DFT results

At the r2SCAN-D4/SMD//B3LYP-D4 level, the aqueous cleavage of the Y-O bond of Y(OH)2(H2O)-OSi(OH)3 (a cluster model of a silicate of Y) by HF (3 further explicit waters, etchant at 1 mol/L, a path on which the metal first binds the new group) (remark: this method missed its lab check; the metal has fewer neighbors than in many solids, so may react far more easily than its film; the metal may hold too few waters; ωB97M-V's barriers on metals are below measured ones; forms with a further bridge, which can be much lower, were left out) shows a Δ‡G at 25 °C (greatest increase from the reactants or any preceding local minimum) of 38.1 kJ mol⁻¹ and a log10(k_Eyring/s⁻¹) per bond at 25 °C with 1 mol/L etchant of 6.1.
According to a collision-limit estimate on ωB97M(2)//PBE0-D3(BJ), the gas-phase reaction SiF3(OSiH3) → SiF3 + OSiH3 (remark: not checked against measurements) has a log10 of the upper-bound first-order rate constant (s⁻¹) in the high-pressure limit at 200 °C of -48.0, a log10 of the upper-bound first-order rate constant (s⁻¹) in the high-pressure limit at 300 °C of -36.4 and a log10 of the upper-bound first-order rate constant (s⁻¹) in the high-pressure limit at 400 °C of -28.3.
According to BEEF-vdW on rev-vdW-DF2 geometries, an ordered monolayer of the phosphonic acid C11H25O4P (R-PO(OH)2 → RPO3H* + ½ H2, R = 11-hydroxyundecyl) on pristine Co(0001) (3.17 molecules per square nanometre, with 1 in the computational cell) (remark: not checked against measurements; uncertain by about 0.2 μB) has a change in slab spin moment due to the molecular overlayer (ferromagnetic state) of 0.2 μB per molecule.
According to PBEsol, the antipolar Pbca phase of ZrO2 with Sm substituted on 6.25% of the cation sites and 1.56% of the O sites vacant for charge compensation (unstressed, disorder represented by a single Zr30Sm2O63 quasirandom cell) (remark: not checked against measurements) has an energy relative to the polar o-phase (Pca2_1) of -5.7 meV per formula unit.
At the RPBE-D3//r2SCAN+rVV10 level, H2S adsorbed on bare Si(111), with adatoms and rest atoms (2×2) (coverage 0.65 per nm², intact) (remark: the same calculation in r2SCAN+rVV10 missed its lab check; at best metastable, as a reacted form is lower in r2SCAN+rVV10) shows an adsorption energy, defined as E(adsorbate/surface) − E(surface) − E(free adsorbate) of -0.32 eV.
At the transition-state theory on rev-vdW-DF2//r2SCAN+rVV10 level, the reaction Ru(tmm)(CO)3 → Ru(tmm)(CO)2* + CO (Ru(tmm)(CO)3 = tricarbonyl(trimethylenemethane)ruthenium) at a full inhibitor layer of bis(dimethylamino)dimethylsilane (bound by SiMe2(NMe2)2 + H* → SiC4H12N* + C2H7N; 2.3 per nm²), less one molecule per cell, on hydroxylated monoclinic ZrO2(-111), with 4.5 bridging OH per nm² (1.33 nm² cell, gas at 10 Pa) (remark: not checked against measurements; an unconfirmed saddle; with estimated vibrations) shows a log10(net TOF / s⁻¹) at 150 °C, without competing reactions of -10.2, a log10(net TOF / s⁻¹) at 250 °C, without competing reactions of -8.3 and a log10(net TOF / s⁻¹) at 350 °C, without competing reactions of -7.0.
According to ωB97M-V//ωB97X-D3(BJ), gaseous Ni(OH)(acac) (name: (acetylacetonato)(hydroxo)nickel) (remark: spin-contaminated) has a C 2p weight in the hole orbital created by vertical ionization of 59 %, an O 2p weight in the hole orbital created by vertical ionization of 35 % and a root-mean-square radius of the orbital emptied on vertical ionisation of 1.7 angstrom.
According to ωB97X-D3(BJ), gaseous AlCl2(NC4H8) (name: dichloro(pyrrolidino)aluminium) has a vibrational zero-point energy of 3.380 eV.
At the HSE06 level, the O-site F dopant in amorphous InGaZnO (In/Ga/Zn = 2/1/1) (O site with original O–In bond lengths of 2.10, 2.17, 2.19 and 2.38 Å, E_F at the CBM, referenced to ½F2 and ½O2) (remark: a learned potential made the glass; not checked against measurements; one site in one model; the ion has left its site, so it's more like an interstitial near a neutral vacancy) shows a charged-state formation energy (q = -1) of 0.69 eV.
According to r2SCAN + T-matrix and Boltzmann transport, N on O's site in β-Ga2O3 [C2/m] (threefold (two tetrahedral Ga neighbors) O site, neutral, 1 unpaired electron, 1e20 defects/cm³, averaged over directions) (remark: this method missed its lab check; leaves out scattering by the defect's spin or reorientation) has a phonon thermal conductivity at 300 K with the defect's mass mismatch but unchanged force constants of 18.7 W/(m·K) and a phonon thermal conductivity at 300 K with defect-induced force-constant changes but no mass difference of 18.3 W/(m·K).
According to ωB97M-V with measured sublimation enthalpies, the reaction Mo((CH3)3CN)2(N(CH3)2)2(g) + 4 N2H4(g) → Mo(s) + 12 HCN(g) + 17 H2(g) (remark: this method missed its lab check) has an enthalpy change of the reaction at 298 K of 14.39 eV.
According to ωB97M-V/SMD//B3LYP-D4, the intermediate in the aqueous cleavage of the Si-N bond of Si(OH)3-N(SiH3)2 (a cluster model of silicon nitride) by water (helped by NH4⁺) (3 further explicit waters, etchant at 1 mol/L, associative path; at this point: adduct) has a bond order (Wiberg) of the Si–N linkage to the departing fragment of 0.41, an IAO-derived charge of the silicon center of 1.85 e and an IAO charge q(N) of the leaving atom of -1.09 e.
According to r2SCAN+rVV10, polar o-ZrO2 with 6.25% of the cations replaced by Ga and 1.56% of the O sites left vacant as compensation (Zr30Ga2O63 SQS (one configuration), (001) film, in-plane strain 0% biaxial, single domain, long axis labelled 1, polarization axis labelled 3 with its sense taken from the fluorite parent) (remark: not checked against measurements) has an elastic stiffness C44 of 71 GPa, an elastic stiffness C55 of 60 GPa and an elastic stiffness C66 of 98 GPa.
According to ωB97M-V//r2SCAN+rVV10, the reaction O-H* + AlMe2Cl → O-AlMeCl* + CH4 (first ligand exchange) on non-crystalline Ta2O5 with 4.7 surface OH per nm² (A = 1.27 nm² per surface cell) (remark: not checked against measurements; one patch of a glass that a learned potential made) has a reaction energy ΔE, separated reactants → separated products of -2.97 eV, an energy of reaction from isolated reactants to isolated products, at the best site identified of -3.40 eV and an energy of reaction from isolated reactants to adsorbed products, before any product desorbs of -2.27 eV.
At the transition-state theory on r2SCAN+rVV10 level, the reaction O-[C4H12NSi]* + AlMe3 → O-AlMe2* + [C4H12NSi]Me (AlMe3 = trimethylaluminium) at a full inhibitor layer of bis(dimethylamino)dimethylsilane (bound by SiMe2(NMe2)2 + H* → SiC4H12N* + C2H7N; 1.8 per nm²) on amorphous Al2O3 with 7.2 OH per nm² (1.11 nm² cell, gas at 10 Pa) (remark: not checked against measurements; from a constrained structure, not a true saddle; one patch of a glass that a learned potential made; the slab has a lower form; with estimated vibrations) shows a log10(net TOF / s⁻¹) at 150 °C, without competing reactions of -9.8, a log10(net TOF / s⁻¹) at 250 °C, without competing reactions of -5.5 and a log10(net TOF / s⁻¹) at 350 °C, without competing reactions of -4.4.
At the HSE06 on r2SCAN+rVV10 geometries level, wurtzite Ga0.75Sc0.25N with charge-compensating vacancies on 2.08% of cation sites and 2.08% of N sites (unstressed, one Ga35Sc12N47 SQS, +P to −P along the lowest unconstrained path located, 48 f.u. switched) (remark: not checked against measurements) shows an energy barrier for polarization reversal of 81.2 meV per formula unit.
At the PBEsol level, Cu self-diffusion along the Σ5 (001) twist grain boundary in fcc Cu (remark: the same calculation in r2SCAN missed its lab check) shows a Q = E_f + E_m along [310] (E_f = 0 if no defect must form) of 0.85 eV, a Q = E_f + E_m along [-130] (E_f = 0 if no defect must form) of 0.87 eV and an activation energy in the easiest direction minus the bulk value of -1.22 eV.
According to r2SCAN+rVV10, calcium- and tantalum-codoped wurtzite AlN, with 33.3% and 16.7% of cation sites occupied, respectively (σ = 0, monodomain, single SQS configuration, Al24Ca16Ta8N48) (remark: not checked against measurements) has an elastic stiffness C11 of 196 GPa, an elastic stiffness C12 of 109 GPa, an elastic stiffness C13 of 93 GPa, an elastic stiffness C33 of 136 GPa and an elastic stiffness C44 of 70 GPa.
At the RPBE level, the Si vacancy on Mo/Si-terminated A15 Mo3Si(100) (bulk-terminated, minimum-surface-energy termination) (remark: the same calculation in r2SCAN missed its lab check on pure metals' adatoms; a lower path may exist) shows an energy barrier to surface migration in the faster of two mutually perpendicular directions of 2.49 eV, an activation energy of diffusion, formation plus migration (along the faster of two perpendicular surface axes, stoichiometric crystal at 300 °C) of 5.23 eV, a diffusion barrier along the slower of two orthogonal surface directions of 3.72 eV and an activation energy of diffusion, formation plus migration (along the slower of two perpendicular surface axes, stoichiometric crystal at 300 °C) of 6.46 eV.
At the LAK on r2SCAN geometries level, a Ga atom (bonded to 4 O at 1.80 to 1.87 Å) in non-crystalline In–Ga–Zn oxide with [In]:[Ga]:[Zn] = 1:3:2 (defect-free quenched configuration #4) (remark: such values missed their lab check; a learned potential made the glass) shows a C_Q (e²qQ/h) of ⁷¹Ga of -10.8 MHz.
At the B2GP-PLYP-D3(BJ)//ωB97X-D3(BJ) level, the gas-phase dissociative electron attachment e⁻ + Hf(CH2SiMe3)Cl3 → HfCl3⁻ + CH2SiMe3 (remark: not checked against measurements) shows a 0 K thermochemical limit for the reaction of 2.29 eV.
At the TASK level, a Si dangling bond (backed by three Si, a centre of the Pb family) with B in place of the Si near the interface of SiO2 on Si(001) (model 3) (0.9 Å into the Si from interface 1) (remark: one site in one model; the same calculation in HSE06 missed its lab check) shows a 0/-1 CTL with respect to the VBM of Si of 0.89 eV.
At the RPBE//r2SCAN+rVV10 level, the reaction CCTBA → C12H9Co2O6* + H* (by C-H scission; CCTBA = dicobalt hexacarbonyl tert-butylacetylene) on bare Ru(0001) surface (A = 1.01 nm² per cell) (remark: not checked against measurements) shows a final-state energy with products adsorbed, relative to reactants at infinite separation of -2.97 eV.
According to harmonic transition-state theory on rev-vdW-DF2, the reaction Ni(CH2CCH2)* → Ni* + CH2CCH2* on Si-terminated NiSi2(111) (remark: this method missed its lab check on barriers; the saddle has no imaginary mode on a rigid slab) has a log10 k_fwd (s⁻¹) at 200 °C of 9.9, a log10 k_fwd (s⁻¹) at 300 °C of 10.4, a log10 k_fwd (s⁻¹) at 400 °C of 10.8 and a log10 of the reverse rate constant in s⁻¹ at 300 °C, per site at unit coverages of 7.9.
According to scalar-relativistic PBE0, the Co–Cd pair (neutral atoms, isolated) (pair energy minus the sum of the isolated-atom energies, lowest state found) (remark: not checked against measurements) has an interaction energy at a separation of 0.3 Å of 8216.0 eV, an interaction energy at a separation of 0.35 Å of 5529.3 eV, an interaction energy at a separation of 0.4 Å of 3845.3 eV, an interaction energy at a separation of 0.45 Å of 2769.2 eV, an interaction energy at a separation of 0.5 Å of 2023.2 eV and an interaction energy at a separation of 0.6 Å of 1063.2 eV.
At the rev-vdW-DF2 level, CH3N(CH3)CH2C(CH3)O adsorbed on Ni/Si-terminated NiSi(111) (remark: this method missed its lab check) shows an energy of adsorption (negative = exothermic) of -2.74 eV and a formation energy referenced to gas-phase CH4, H2O, NH3 and H2 of 2.68 eV.
At the PBE0-D3(BJ)/SMD//B3LYP-D4 with 12 explicit outer waters level, the aqueous-phase conversion of [In(H2O)6]³⁺ to [In(C2H4NO2)(H2O)4]²⁺ by uptake of C2H4NO2⁻ and loss of 2 H2O (ligand, in any protonation state: acetohydroxamate) (remark: the same calculation in ωB97M-V/SMD missed its lab check; the method's mean absolute error on like measurements is 2.2 log units) shows a log10 of the stability constant at 25 °C of 12.2.
At the r2SCAN ΔSCF level, an O atom (bonded to 3 Hf at 2.04 to 2.16 Å; 3.1 Å from the defect's centre; 4.4 Å into the monoclinic HfO2(010) from the electrode's outer plane) at N on O's site (2.1 Å into the monoclinic HfO2(010) from the electrode's outer plane) in a stack of TiN(001)/HfO2(010)/TiN(001) heterostructure with HfO2 in the monoclinic phase (remark: atoms' shifts narrowly missed their lab check; one small model of the interface; the stack has a lower, rebuilt form; includes a wider rearrangement of the stack; atoms move off their sites) shows a ΔBE (O 1s, same atom, with defect minus without) of 0.98 eV.
According to optB88-vdW//rev-vdW-DF2, the reaction HCO* → CH* + O* on Ru/Si-terminated CsCl-type RuSi(110) (remark: not checked against measurements) has a ΔE_rxn (species adsorbed separately) of -0.42 eV.
According to r2SCAN-D4//ωB97X-D3(BJ), gaseous SF (name: sulfur monofluoride) has an IE_ad of 10.02 eV.
At the optB86b-vdW on r2SCAN geometries level, a Pt(i) center in TaC [Fm-3m, cubic] (remark: not checked against measurements; it pushes an atom of C off its site) shows a dissolution energy of Pt, referenced to bulk Pt of 8.62 eV.
At the r2SCAN level, V(O)–H(i) in monoclinic HfO2 [P21/c, monoclinic] (q = -1, 4-coordinate O site, point group C1) shows a shortest H–Hf bond length at the defect of 1.968 angstrom and a total magnetic moment (spin contribution) of 0 μ_B.